Relaxed structures from a DFT study of C at the coincidence interface of Cu(111) with W(110)

They can include metastable forms and reference structures, such as a clean host or a free molecule. Learned potentials proposed many of the starting structures, and made any amorphous part.

A periodic cell (CCu120W64), relaxed in r2SCAN with the first 36 atoms held:
185
Lattice="0 8.7579 0 -12.641 0 0 0 0.7303 21.6054" pbc="T T T"
W -0.008 2.207 18.65
W -1.585 4.397 18.65
W -0.008 6.586 18.65
W -1.585 8.776 18.65
W -6.326 2.131 18.687
W -9.49 2.154 18.694
W -3.163 2.186 18.675
W -7.908 4.32 18.687
W -4.744 4.343 18.694
W -11.07 4.376 18.675
W -9.49 6.533 18.694
W -6.326 6.51 18.687
W -3.163 6.565 18.675
W -7.908 8.699 18.687
W -4.744 8.722 18.694
W -11.07 8.755 18.675
Cu -0.149 0.766 20.852
Cu -2.719 0.875 20.915
Cu -7.755 1.314 20.92
Cu -1.443 2.955 20.852
Cu -11.514 3.065 20.915
Cu -6.479 3.503 20.92
Cu -0.149 5.145 20.852
Cu -2.719 5.254 20.915
Cu -7.755 5.693 20.92
Cu -1.443 7.334 20.852
Cu -11.514 7.444 20.915
Cu -6.479 7.882 20.92
Cu -10.264 1.044 20.977
Cu -5.219 1.21 20.967
Cu -3.969 3.233 20.977
Cu -9.015 3.4 20.967
Cu -10.264 5.423 20.977
Cu -5.219 5.589 20.967
Cu -3.969 7.612 20.977
Cu -9.015 7.779 20.967
Cu -0.184 1.701 1.341
Cu -1.457 3.891 1.343
Cu -0.184 6.082 1.341
Cu -1.455 8.27 1.344
Cu -2.73 1.735 1.376
Cu -10.273 1.795 1.411
Cu -7.761 1.882 1.425
Cu -5.271 1.853 1.432
Cu -11.552 3.925 1.373
Cu -9.009 4.042 1.434
Cu -4.006 3.987 1.413
Cu -6.52 4.073 1.425
Cu -2.732 6.115 1.376
Cu -10.272 6.174 1.414
Cu -5.273 6.232 1.431
Cu -7.762 6.261 1.429
Cu -11.55 8.302 1.375
Cu -9.01 8.419 1.434
Cu -4.009 8.365 1.412
Cu -6.522 8.451 1.426
Cu -11.587 1.034 3.419
Cu -1.473 1.024 3.41
Cu -2.739 3.229 3.432
Cu -0.215 3.212 3.402
Cu -10.318 3.251 3.449
Cu -11.587 5.417 3.423
Cu -1.478 5.406 3.404
Cu -2.742 7.611 3.427
Cu -0.212 7.589 3.41
Cu -9.049 1.082 3.478
Cu -6.531 1.095 3.495
Cu -4.006 1.063 3.463
Cu -7.785 3.285 3.492
Cu -5.27 3.276 3.486
Cu -4.009 5.443 3.464
Cu -9.049 5.461 3.488
Cu -6.531 5.476 3.502
Cu -10.316 7.625 3.457
Cu -7.79 7.66 3.5
Cu -5.275 7.652 3.489
Cu -10.349 0.312 5.497
Cu -7.808 0.349 5.544
Cu -5.276 0.336 5.543
Cu -2.746 0.298 5.496
Cu -0.236 0.285 5.478
Cu -11.623 2.486 5.465
Cu -9.076 2.532 5.517
Cu -6.534 2.543 5.546
Cu -4.006 2.505 5.519
Cu -1.492 2.477 5.485
Cu -10.351 4.695 5.503
Cu -2.751 4.678 5.493
Cu -0.249 4.671 5.463
Cu -11.617 6.862 5.49
Cu -9.079 6.898 5.545
Cu -4.013 6.885 5.516
Cu -1.499 6.86 5.479
Cu -7.806 4.727 5.557
Cu -5.278 4.715 5.55
Cu -6.549 6.917 5.567
Cu -10.398 1.781 7.506
Cu -11.693 3.937 7.503
Cu -0.283 6.088 7.544
Cu -11.653 8.299 7.541
Cu -2.757 1.707 7.577
Cu -0.271 1.7 7.553
Cu -5.277 1.808 7.593
Cu -7.812 1.861 7.564
Cu -4.014 3.94 7.576
Cu -1.529 3.881 7.571
Cu -9.108 4.021 7.571
Cu -6.561 4.033 7.625
Cu -2.764 6.087 7.568
Cu -10.393 6.15 7.566
Cu -7.833 6.219 7.625
Cu -5.287 6.186 7.596
Cu -4.011 8.319 7.57
Cu -1.515 8.26 7.572
Cu -9.101 8.376 7.564
Cu -6.563 8.418 7.613
Cu -9.104 1.137 9.508
Cu -10.506 3.345 9.494
Cu -11.662 0.962 9.606
Cu -4.074 0.974 9.637
Cu -11.677 5.38 9.609
Cu -4.074 5.36 9.632
Cu -10.389 7.691 9.604
Cu -5.315 7.698 9.637
Cu -1.549 0.797 9.707
Cu -6.555 1.258 9.687
Cu -2.837 3.036 9.686
Cu -0.306 3.034 9.669
Cu -5.33 3.338 9.655
Cu -7.853 3.515 9.715
Cu -1.557 5.181 9.699
Cu -6.578 5.637 9.718
Cu -9.14 5.654 9.69
Cu -2.817 7.42 9.672
Cu -0.266 7.427 9.665
Cu -7.826 7.85 9.71
C -9.343 2.565 10.773
W -4.706 2.16 11.925
W -1.55 2.205 11.932
W -12.615 4.392 11.916
W -3.128 4.388 11.922
W -4.702 6.544 11.914
W -11.026 6.563 11.891
W -1.553 6.588 11.921
W -9.442 8.698 11.901
W -6.278 8.7 11.937
W -12.616 8.775 11.912
W -3.129 8.755 11.921
W -7.811 2.126 12.025
W -11.051 2.176 11.964
W -6.269 4.33 11.963
W -9.465 4.373 11.974
W -7.876 6.513 11.95
W -12.632 2.187 14.178
W -9.462 2.158 14.207
W -6.278 2.151 14.219
W -3.141 2.18 14.166
W -7.875 4.339 14.198
W -11.048 4.371 14.177
W -4.717 4.358 14.176
W -1.563 4.382 14.162
W -9.463 6.545 14.177
W -6.301 6.533 14.181
W -12.619 6.568 14.156
W -3.141 6.56 14.167
W -11.04 8.743 14.16
W -7.879 8.718 14.183
W -4.717 8.729 14.175
W -1.561 8.755 14.163
W -11.055 2.177 16.438
W -4.727 2.165 16.447
W -1.57 2.191 16.424
W -12.63 4.382 16.425
W -9.472 4.354 16.444
W -3.15 4.37 16.433
W -7.893 6.531 16.445
W -4.731 6.544 16.441
W -11.048 6.559 16.43
W -1.57 6.57 16.421
W -9.471 8.73 16.442
W -3.151 8.748 16.433
W -12.63 8.755 16.422
W -7.888 2.148 16.457
W -6.309 4.346 16.453
W -6.31 8.715 16.451

A periodic cell (CCu119W64), relaxed in r2SCAN with the first 36 atoms held:
184
Lattice="0 8.7579 0 -12.641 0 0 0 0.7303 21.6054" pbc="T T T"
W -0.008 2.207 18.65
W -1.585 4.397 18.65
W -0.008 6.586 18.65
W -1.585 8.776 18.65
W -6.326 2.131 18.687
W -9.49 2.154 18.694
W -3.163 2.186 18.675
W -7.908 4.32 18.687
W -4.744 4.343 18.694
W -11.07 4.376 18.675
W -9.49 6.533 18.694
W -6.326 6.51 18.687
W -3.163 6.565 18.675
W -7.908 8.699 18.687
W -4.744 8.722 18.694
W -11.07 8.755 18.675
Cu -0.149 0.766 20.852
Cu -2.719 0.875 20.915
Cu -7.755 1.314 20.92
Cu -1.443 2.955 20.852
Cu -11.514 3.065 20.915
Cu -6.479 3.503 20.92
Cu -0.149 5.145 20.852
Cu -2.719 5.254 20.915
Cu -7.755 5.693 20.92
Cu -1.443 7.334 20.852
Cu -11.514 7.444 20.915
Cu -6.479 7.882 20.92
Cu -10.264 1.044 20.977
Cu -5.219 1.21 20.967
Cu -3.969 3.233 20.977
Cu -9.015 3.4 20.967
Cu -10.264 5.423 20.977
Cu -5.219 5.589 20.967
Cu -3.969 7.612 20.977
Cu -9.015 7.779 20.967
Cu -0.164 1.711 1.343
Cu -1.437 3.9 1.341
Cu -0.163 6.09 1.34
Cu -1.437 8.279 1.343
Cu -2.713 1.743 1.377
Cu -10.25 1.809 1.42
Cu -7.74 1.895 1.443
Cu -5.254 1.864 1.444
Cu -11.528 3.935 1.381
Cu -3.992 3.995 1.414
Cu -8.987 4.054 1.444
Cu -6.502 4.085 1.437
Cu -2.713 6.124 1.374
Cu -10.251 6.188 1.421
Cu -5.256 6.246 1.439
Cu -7.744 6.276 1.435
Cu -11.529 8.315 1.378
Cu -8.99 8.434 1.444
Cu -3.991 8.374 1.419
Cu -6.5 8.465 1.441
Cu -1.436 1.038 3.407
Cu -11.544 1.058 3.429
Cu -2.706 3.244 3.426
Cu -0.171 3.229 3.405
Cu -11.545 5.437 3.43
Cu -1.434 5.418 3.4
Cu -2.703 7.622 3.43
Cu -0.171 7.607 3.404
Cu -9.01 1.11 3.51
Cu -6.494 1.121 3.533
Cu -3.975 1.081 3.474
Cu -10.274 3.274 3.476
Cu -7.75 3.309 3.524
Cu -5.241 3.299 3.506
Cu -9.014 5.489 3.505
Cu -6.504 5.505 3.513
Cu -3.977 5.464 3.458
Cu -10.278 7.656 3.472
Cu -7.755 7.692 3.52
Cu -5.24 7.678 3.51
Cu -2.689 0.315 5.487
Cu -0.174 0.308 5.47
Cu -10.289 0.353 5.534
Cu -11.557 2.511 5.497
Cu -3.965 2.536 5.524
Cu -1.431 2.501 5.462
Cu -10.294 4.729 5.534
Cu -2.695 4.706 5.47
Cu -0.177 4.69 5.47
Cu -5.237 4.77 5.55
Cu -11.557 6.895 5.493
Cu -3.958 6.914 5.519
Cu -1.427 6.877 5.471
Cu -7.752 0.392 5.603
Cu -5.22 0.374 5.589
Cu -9.016 2.564 5.579
Cu -6.486 2.58 5.605
Cu -7.761 4.772 5.586
Cu -9.024 6.948 5.57
Cu -6.5 6.968 5.592
Cu -2.687 1.74 7.514
Cu -0.202 1.72 7.549
Cu -1.444 3.918 7.535
Cu -3.965 4.011 7.535
Cu -2.678 6.129 7.537
Cu -0.189 6.108 7.55
Cu -11.575 8.329 7.548
Cu -10.319 1.82 7.589
Cu -11.594 3.947 7.552
Cu -9.046 4.07 7.626
Cu -6.499 4.111 7.643
Cu -10.316 6.202 7.58
Cu -5.217 6.28 7.623
Cu -1.427 8.287 7.556
Cu -3.918 8.378 7.592
Cu -9.032 8.452 7.63
Cu -7.755 1.914 7.677
Cu -5.189 1.852 7.676
Cu -7.765 6.294 7.658
Cu -6.47 8.484 7.688
Cu -2.792 3.131 9.524
Cu -11.604 0.966 9.63
Cu -10.326 3.346 9.634
Cu -11.567 5.371 9.615
Cu -3.966 5.469 9.601
Cu -2.687 7.443 9.63
Cu -10.314 7.722 9.63
Cu -1.54 0.838 9.659
Cu -9.093 1.312 9.712
Cu -0.184 3.048 9.659
Cu -5.265 3.498 9.656
Cu -1.445 5.199 9.675
Cu -9.055 5.698 9.701
Cu -0.188 7.449 9.678
Cu -5.11 8.009 9.72
Cu -6.499 1.407 9.771
Cu -7.788 3.61 9.758
Cu -6.459 5.851 9.759
Cu -7.771 7.997 9.767
C -3.095 1.634 10.663
W -4.718 2.137 11.897
W -11.041 2.182 11.907
W -9.46 4.345 11.931
W -6.307 4.322 11.936
W -12.609 4.393 11.902
W -3.138 4.403 11.886
W -4.725 6.529 11.901
W -11.032 6.557 11.902
W -1.559 6.579 11.913
W -9.459 8.715 11.936
W -3.163 8.71 11.916
W -12.61 8.768 11.935
W -7.882 2.137 11.958
W -1.536 2.207 11.96
W -7.891 6.51 11.957
W -6.313 8.7 11.967
W -12.619 2.188 14.177
W -9.472 2.158 14.174
W -6.317 2.15 14.185
W -3.155 2.172 14.167
W -7.89 4.339 14.183
W -4.732 4.342 14.155
W -11.049 4.365 14.163
W -1.571 4.375 14.151
W -9.472 6.536 14.179
W -6.31 6.524 14.181
W -3.154 6.549 14.157
W -12.632 6.561 14.157
W -11.05 8.741 14.164
W -7.896 8.714 14.19
W -4.739 8.724 14.178
W -1.569 8.753 14.164
W -7.896 2.148 16.445
W -11.055 2.176 16.43
W -4.74 2.162 16.441
W -1.576 2.189 16.423
W -9.477 4.349 16.442
W -6.315 4.339 16.445
W -12.638 4.379 16.422
W -3.158 4.364 16.425
W -7.897 6.526 16.446
W -4.735 6.536 16.438
W -11.057 6.554 16.428
W -1.579 6.565 16.418
W -9.476 8.728 16.443
W -6.316 8.715 16.449
W -3.158 8.745 16.427
W -12.636 8.753 16.422

A slab (CCu120W64), relaxed in r2SCAN with the first 36 atoms held:
185
Lattice="0 8.7579 0 -12.641 0 0 0 0 32.29" pbc="T T F"
W -1.585 0.018 13.183
W -6.325 2.131 13.22
W -9.49 2.154 13.227
W -3.163 2.186 13.208
W -0.008 2.207 13.183
W -7.908 4.32 13.22
W -4.744 4.343 13.227
W -11.07 4.376 13.208
W -1.585 4.397 13.183
W -9.49 6.533 13.227
W -6.325 6.51 13.22
W -3.163 6.565 13.208
W -0.008 6.586 13.183
W -7.908 8.699 13.22
W -4.744 8.722 13.227
W -11.07 8.755 13.208
Cu -0.149 0.766 15.385
Cu -2.719 0.875 15.448
Cu -1.443 2.955 15.385
Cu -11.514 3.065 15.448
Cu -0.149 5.145 15.385
Cu -2.719 5.254 15.448
Cu -1.443 7.334 15.385
Cu -11.514 7.444 15.448
Cu -10.264 1.044 15.509
Cu -5.218 1.21 15.499
Cu -7.754 1.314 15.452
Cu -3.969 3.233 15.509
Cu -9.015 3.4 15.499
Cu -6.479 3.503 15.452
Cu -10.264 5.423 15.509
Cu -5.218 5.589 15.499
Cu -7.754 5.693 15.452
Cu -3.969 7.612 15.509
Cu -9.015 7.779 15.499
Cu -6.479 7.882 15.452
C -0.005 2.172 5.388
W -0.006 0.038 6.409
W -0.004 4.309 6.408
W -10.973 2.174 6.471
W -7.897 2.166 6.529
W -4.758 2.169 6.527
W -1.679 2.172 6.468
W -9.47 4.379 6.508
W -6.329 4.368 6.514
W -3.185 4.381 6.504
W -7.903 6.545 6.508
W -4.753 6.549 6.506
W -11.092 6.551 6.48
W -1.56 6.552 6.477
W -9.47 8.718 6.508
W -6.327 8.724 6.514
W -3.184 8.72 6.503
W -9.451 2.167 8.738
W -6.327 2.166 8.708
W -3.203 2.173 8.732
W -0.006 2.176 8.695
W -11.066 4.353 8.671
W -7.903 4.363 8.709
W -4.752 4.366 8.706
W -1.588 4.356 8.666
W -9.494 6.547 8.697
W -6.327 6.544 8.71
W -3.16 6.552 8.691
W -0.006 6.555 8.655
W -7.903 8.726 8.708
W -4.751 8.729 8.707
W -11.065 8.75 8.672
W -1.587 8.754 8.666
W -0.005 4.377 10.94
W -1.582 6.565 10.941
W -0.005 8.752 10.94
W -11.065 2.177 10.963
W -7.91 2.154 10.979
W -4.745 2.164 10.976
W -1.587 2.186 10.953
W -6.327 4.345 10.98
W -9.491 4.358 10.976
W -3.164 4.371 10.965
W -7.911 6.534 10.974
W -4.744 6.543 10.971
W -11.07 6.556 10.951
W -9.491 8.728 10.975
W -6.327 8.722 10.98
W -3.164 8.741 10.966
Cu -11.528 0.284 17.524
Cu -1.431 0.251 17.494
Cu -0.16 2.441 17.494
Cu -2.704 2.472 17.525
Cu -1.431 4.63 17.494
Cu -11.528 4.663 17.524
Cu -0.16 6.82 17.494
Cu -2.705 6.851 17.525
Cu -3.982 0.341 17.56
Cu -8.986 0.397 17.577
Cu -6.494 0.425 17.568
Cu -10.25 2.532 17.56
Cu -7.737 2.615 17.568
Cu -5.245 2.585 17.577
Cu -3.981 4.72 17.56
Cu -8.986 4.776 17.577
Cu -6.494 4.804 17.568
Cu -10.25 6.911 17.559
Cu -7.737 6.994 17.568
Cu -5.245 6.964 17.577
Cu -11.535 1.78 19.586
Cu -9.002 1.819 19.637
Cu -6.488 1.825 19.643
Cu -3.963 1.799 19.613
Cu -1.427 1.764 19.569
Cu -10.267 3.991 19.614
Cu -7.742 4.016 19.643
Cu -5.229 4.007 19.635
Cu -2.694 3.968 19.585
Cu -0.162 3.954 19.569
Cu -1.427 6.143 19.569
Cu -11.535 6.159 19.586
Cu -9.002 6.198 19.637
Cu -6.488 6.205 19.643
Cu -3.963 6.178 19.613
Cu -2.694 8.347 19.585
Cu -0.162 8.333 19.57
Cu -10.267 8.37 19.614
Cu -7.742 8.395 19.644
Cu -5.229 8.386 19.636
Cu -0.163 1.05 21.644
Cu -1.426 3.239 21.642
Cu -0.163 5.428 21.644
Cu -1.427 7.618 21.642
Cu -10.276 1.069 21.678
Cu -7.747 1.08 21.706
Cu -5.22 1.076 21.693
Cu -2.69 1.056 21.654
Cu -11.54 3.247 21.657
Cu -9.011 3.267 21.696
Cu -6.484 3.268 21.705
Cu -3.955 3.256 21.674
Cu -10.275 5.447 21.678
Cu -2.69 5.435 21.654
Cu -7.747 5.459 21.706
Cu -5.22 5.455 21.693
Cu -11.54 7.626 21.657
Cu -9.011 7.646 21.696
Cu -6.484 7.648 21.705
Cu -3.955 7.635 21.674
Cu -11.54 0.322 23.717
Cu -9.012 0.334 23.75
Cu -3.952 0.327 23.731
Cu -1.425 0.317 23.705
Cu -10.276 2.518 23.734
Cu -5.217 2.522 23.748
Cu -2.688 2.511 23.715
Cu -0.162 2.507 23.706
Cu -11.54 4.701 23.717
Cu -9.012 4.713 23.75
Cu -3.952 4.706 23.731
Cu -1.424 4.696 23.705
Cu -10.276 6.897 23.734
Cu -5.217 6.901 23.748
Cu -2.688 6.889 23.715
Cu -0.162 6.886 23.706
Cu -6.482 0.335 23.757
Cu -7.747 2.525 23.758
Cu -6.482 4.714 23.757
Cu -7.747 6.904 23.758
Cu -11.54 1.78 25.763
Cu -9.012 1.789 25.79
Cu -6.477 1.791 25.795
Cu -3.945 1.784 25.773
Cu -1.421 1.777 25.752
Cu -10.277 3.974 25.777
Cu -7.745 3.98 25.796
Cu -5.21 3.978 25.787
Cu -2.682 3.969 25.76
Cu -0.16 3.967 25.753
Cu -11.54 6.159 25.763
Cu -9.012 6.168 25.79
Cu -6.477 6.17 25.795
Cu -3.945 6.163 25.773
Cu -1.421 6.156 25.752
Cu -2.682 8.348 25.76
Cu -0.16 8.346 25.753
Cu -10.277 8.353 25.777
Cu -7.745 8.359 25.796
Cu -5.21 8.357 25.787

A slab (CCu120W64), relaxed in r2SCAN with the first 36 atoms held:
185
Lattice="0 8.7579 0 -12.641 0 0 0 0 32.29" pbc="T T F"
W -1.585 0.018 13.183
W -6.325 2.131 13.22
W -9.49 2.154 13.227
W -3.163 2.186 13.208
W -0.008 2.207 13.183
W -7.908 4.32 13.22
W -4.744 4.343 13.227
W -11.07 4.376 13.208
W -1.585 4.397 13.183
W -9.49 6.533 13.227
W -6.325 6.51 13.22
W -3.163 6.565 13.208
W -0.008 6.586 13.183
W -7.908 8.699 13.22
W -4.744 8.722 13.227
W -11.07 8.755 13.208
Cu -0.149 0.766 15.385
Cu -2.719 0.875 15.448
Cu -1.443 2.955 15.385
Cu -11.514 3.065 15.448
Cu -0.149 5.145 15.385
Cu -2.719 5.254 15.448
Cu -1.443 7.334 15.385
Cu -11.514 7.444 15.448
Cu -10.264 1.044 15.509
Cu -5.218 1.21 15.499
Cu -7.754 1.314 15.452
Cu -3.969 3.233 15.509
Cu -9.015 3.4 15.499
Cu -6.479 3.503 15.452
Cu -10.264 5.423 15.509
Cu -5.218 5.589 15.499
Cu -7.754 5.693 15.452
Cu -3.969 7.612 15.509
Cu -9.015 7.779 15.499
Cu -6.479 7.882 15.452
W -11.064 2.172 6.5
W -7.906 2.167 6.506
W -4.749 2.169 6.504
W -1.587 2.175 6.497
W -9.485 4.359 6.504
W -6.328 4.356 6.506
W -3.169 4.362 6.501
W -0.005 4.364 6.497
W -7.906 6.546 6.506
W -4.749 6.548 6.504
W -11.064 6.551 6.5
W -1.587 6.553 6.497
W -9.485 8.738 6.504
W -6.328 8.735 6.507
W -3.169 8.741 6.501
W -0.005 8.743 6.497
W -9.485 2.169 8.699
W -6.327 2.166 8.702
W -3.168 2.173 8.693
W -0.006 2.176 8.688
W -11.066 4.363 8.693
W -7.906 4.355 8.702
W -4.748 4.358 8.699
W -1.587 4.366 8.688
W -9.485 6.548 8.699
W -6.327 6.545 8.701
W -3.168 6.552 8.693
W -0.006 6.555 8.688
W -11.066 8.741 8.693
W -7.906 8.734 8.701
W -4.748 8.737 8.699
W -1.587 8.744 8.688
W -11.065 2.177 10.961
W -7.907 2.155 10.973
W -4.748 2.164 10.971
W -1.587 2.186 10.951
W -6.327 4.345 10.973
W -9.486 4.354 10.971
W -3.169 4.366 10.961
W -0.005 4.375 10.952
W -7.907 6.534 10.973
W -4.747 6.543 10.971
W -11.065 6.556 10.961
W -1.588 6.565 10.952
W -9.486 8.733 10.97
W -6.327 8.723 10.973
W -3.169 8.745 10.961
W -0.005 8.754 10.951
Cu -11.528 0.284 17.523
Cu -1.432 0.252 17.493
Cu -0.161 2.444 17.494
Cu -2.706 2.475 17.524
Cu -1.432 4.632 17.494
Cu -11.528 4.664 17.525
Cu -0.161 6.82 17.496
Cu -2.703 6.851 17.527
Cu -3.982 0.343 17.559
Cu -8.988 0.398 17.576
Cu -6.494 0.424 17.573
Cu -10.25 2.534 17.559
Cu -7.737 2.615 17.568
Cu -5.248 2.586 17.577
Cu -3.982 4.723 17.559
Cu -8.989 4.778 17.576
Cu -6.495 4.805 17.569
Cu -10.254 6.911 17.562
Cu -7.741 6.995 17.569
Cu -5.245 6.966 17.578
Cu -11.534 1.78 19.581
Cu -9.004 1.82 19.637
Cu -6.489 1.828 19.643
Cu -3.964 1.8 19.613
Cu -1.43 1.763 19.565
Cu -10.269 3.992 19.613
Cu -7.747 4.019 19.641
Cu -5.226 4.01 19.632
Cu -2.694 3.968 19.584
Cu -0.163 3.953 19.569
Cu -1.427 6.138 19.574
Cu -11.538 6.154 19.592
Cu -9.006 6.2 19.64
Cu -6.488 6.209 19.637
Cu -3.96 6.181 19.617
Cu -2.693 8.346 19.586
Cu -0.163 8.328 19.568
Cu -10.271 8.368 19.615
Cu -7.748 8.396 19.648
Cu -5.226 8.388 19.64
Cu -0.162 1.041 21.615
Cu -1.427 3.233 21.64
Cu -10.273 1.062 21.681
Cu -7.746 1.083 21.706
Cu -5.222 1.078 21.694
Cu -2.692 1.05 21.658
Cu -11.539 3.241 21.655
Cu -9.012 3.266 21.697
Cu -6.484 3.277 21.694
Cu -3.953 3.257 21.674
Cu -10.274 5.443 21.682
Cu -2.691 5.431 21.658
Cu -0.162 5.418 21.656
Cu -7.747 5.466 21.702
Cu -5.221 5.462 21.688
Cu -11.54 7.614 21.664
Cu -9.016 7.647 21.706
Cu -3.951 7.637 21.683
Cu -1.428 7.606 21.651
Cu -6.484 7.651 21.706
Cu -11.521 0.304 23.718
Cu -3.961 0.338 23.741
Cu -1.446 0.303 23.707
Cu -10.247 2.53 23.743
Cu -5.233 2.535 23.74
Cu -2.721 2.526 23.723
Cu -0.165 2.522 23.702
Cu -11.53 4.687 23.723
Cu -9.001 4.726 23.746
Cu -3.969 4.721 23.726
Cu -1.439 4.684 23.71
Cu -0.164 6.849 23.724
Cu -10.275 6.893 23.746
Cu -5.225 6.912 23.749
Cu -2.694 6.887 23.727
Cu -9.007 0.344 23.761
Cu -6.484 0.341 23.758
Cu -7.734 2.537 23.751
Cu -6.484 4.731 23.753
Cu -7.747 6.915 23.76
C -0.166 1.044 25.04
Cu -8.954 1.801 25.815
Cu -6.482 1.8 25.798
Cu -4.014 1.799 25.795
Cu -10.219 4.003 25.799
Cu -7.73 3.995 25.799
Cu -5.236 3.994 25.789
Cu -2.751 4.004 25.78
Cu -0.166 3.996 25.782
Cu -11.512 6.11 25.787
Cu -1.456 6.11 25.776
Cu -8.993 6.181 25.797
Cu -6.482 6.181 25.803
Cu -3.973 6.18 25.78
Cu -10.236 8.337 25.811
Cu -2.73 8.335 25.792
Cu -7.736 8.366 25.805
Cu -5.229 8.365 25.795
Cu -11.377 1.877 25.918
Cu -1.596 1.883 25.906
Cu -0.163 8.151 25.916
